First-principles data

- tetragonal AuPt in P4/nmm, 2 + 2 superlattice: PBEsol ρλ figure of merit for c-axis transport 10.96 10⁻¹⁶ Ω m²
- monoclinic MoO$_{2}$Cl$_{2}$ (molybdenum dioxydichloride) in Cc: r2SCAN+rVV10 (remark: without LO-TO splitting) highest phonon wavenumber at q = 0 (without LO–TO splitting) 978 cm-1